Computed values

LaGaSc2O6 (R3) by MACE-MPA-0+D3(BJ) (machine-learned potential) → bulk modulus B 156 GPa
Co3NiV8 (Pm-3m) by DFT (PBEsol) (remark: doubtful) → maximum local spin moment 0.133 μ_B